DFT results

Task: estimate the PET-MAD-S 1.6 (machine-learned potential) result for AlIn3Sn4Sr4 (space group P3m1).
Answer: bulk elastic modulus 37 GPa

Q: What does PBEsol give for a film, in (111) orientation, of Fe3Ge (roughly 8 Å in thickness, outermost Fe sites occupied by Os)?
A: The average distance from each atom to its closest neighbor is 2.510 Å, the separation of the outermost nuclei along the surface normal is 6.919 Å and the substituent–host nearest-neighbor distance in the film is 2.555 Å.

Q: What does LDA give for Te substituting for S in HfSSe (space group P21/m) (1 in 8)?
A: The theoretical largest eigenvalue gap in the neighborhood of the Fermi level is 0.500 eV and the theoretical ε(lowest unoccupied) − ε(highest occupied) is 0.500 eV.

Task: estimate the LDA result for the neutral Ge vacancy (site 3 of 7) in Ge7S2SeTe4 (space group Cm) (42-atom supercell, referenced to the pure elements) (remark: doubtful: it includes the strain energy of another functional's geometry).
Answer: formation energy 1.07 eV

Q: What does LDA give for a neutral Ge vacancy in GeSi3 (space group P3m1) (36-atom cell) (remark: doubtful)?
A: The total magnetization of the cell is 0.499 Bohr magnetons and the highest spin magnetic moment among all atomic sites is 0.250 Bohr magnetons.

Task: estimate the PBE result for Zn substituting for Ga in CuPt-ordered AlAs2Ga (space group R3m) (1 out of 7).
Answer: unit cell dimension a 4.047 Å, cell length c 19.96 Å, average distance from the dopant site to its 4 nearest neighbors 2.475 Å and volume change per atom -0.186 %

Task: estimate the PW91 result for the (1 0 0) surface of GeSi (space group I-4m2) (H-terminated 5.9 Å slab).
Answer: theoretical electronic band gap 1.47 eV
In experiments on Si0.5Ge0.5 (alloy, amorphous), the optical gap is 1.43 eV (film, hydrogenated a-Si,Ge:H, about 50 at.% Ge, magnetron sputtered, Tauc plot).

Task: estimate the PBE+D3 result for an isolated sheet of SSb4Se2Te3 (space group Cm) (1 layer thick) (remark: doubtful).
Answer: conduction band minimum below the vacuum level 4.39 eV

Task: estimate the PBEsol result for C substituting for N (site 1 of 3) in Al2Ga4N3P3 (space group P3m1) (x_C = 11.1%) (remark: doubtful).
Answer: total magnetization of the cell 0.436 Bohr magnetons and highest spin magnetic moment among all atomic sites 0.029 Bohr magnetons

Q: What does PBE+D3(BJ) give for HgZnSe2 (space group R3m) (remark: doubtful: it includes the strain energy of another functional's geometry)?
A: The enthalpy of formation is -0.37 eV atom⁻¹.

Task: estimate the PBEsol result for the neutral Si vacancy (site 1 of 4) in Si4TiZr (space group Amm2) (30-atom supercell, referenced to the pure elements).
Answer: formation energy 1.21 eV

Task: estimate the r²SCAN result for HfTiW4 (space group F-43m).
Answer: density of electronic states g(E) within roughly 0.4 eV on either side of the Fermi level 0.423 states/eV per atom

Q: What does PET-OMat-S+D3(BJ) (machine-learned potential) give for Ga4SSe2Te (space group P2/m)?
A: The cell volume per atom is 25.2 A^3/atom.

Q: What does LDA give for the (0001) surface of GaInO3 (space group R-3) (18.8 Å thick film) (remark: doubtful: it includes the strain energy of another functional's geometry)?
A: The surface energy per unit area is 1.37 J/m^2.

Q: What does optB88-vdW give for zirconium chloride (space group P2/c)?
A: The enthalpy of formation is -2.21 eV atom⁻¹.
Experiment gives it a formation enthalpy of -980.5 kJ/mol, or -2.032 eV/atom (single crystal, 298 K).

Task: estimate the LDA result for SnGeSi4 (space group Cm).
Answer: density of electronic states g(E) within roughly 0.4 eV on either side of the Fermi level 0.050 states/eV per atom

Task: estimate the PBE result for the neutral O vacancy (site 2 of 3) in Mg4MnO5 (space group R-3m) (40-atom supercell, referenced to the pure elements).
Answer: formation energy 5.23 eV

Task: estimate the SevenNet-l3i5 (machine-learned potential) result for Hf2O16Si4SnZr (space group Immm).
Answer: shear modulus (VRH average) 124.8 GPa, VRH Young's modulus 319.0 GPa, highest Gamma-point phonon wavenumber of the calculated cell 821.9 cm-1 and enthalpy of mixing ΔH_mix from the Cmmm end members SnHfSi2O8 and ZrHfSi2O8 -2.185 meV atom⁻¹

Q: What does PBEsol give for the (0 1 0) surface of CdHg2Te5Zn2 (space group Imm2) (6.7 Å thick film)?
A: The ionization potential is 4.96 eV.

Q: What does PBEsol give for Ag2Pt3 (space group C2/m)?
A: The enthalpy of formation is 0.05 eV atom⁻¹.

Q: What does r²SCAN give for Cl substituting for O (site 2 of 2) in BaO9Sr2Ti3 (space group P-3m1) (1 out of 18) (remark: doubtful)?
A: The total magnetization of the cell is 0.131 Bohr magnetons and the highest spin magnetic moment among all atomic sites is 0.044 Bohr magnetons.

Task: estimate the rVV10 result for chromium thiobromide (space group Pmmn).
Answer: theoretical largest eigenvalue gap in the neighborhood of the Fermi level 0.370 eV and theoretical ε(lowest unoccupied) − ε(highest occupied) 0.370 eV
Experimentally, CrSBr (Pmmn) has a band gap of 1.5 eV (single crystal, direct, approximate value).

Task: estimate the PBEsol result for a sheet of HfTaSe4 (remark: doubtful).
Answer: density of electronic states g(E) within roughly 0.4 eV on either side of the Fermi level 0.395 states/eV per atom

Task: estimate the r²SCAN result for the neutral Au vacancy (8-fold site) in Au5Sr (space group P6/mmm) (54 atoms per supercell).
Answer: mean radial displacement of the defect's first coordination shell (positive outward) -0.082 Å and largest displacement of a host atom 0.089 Å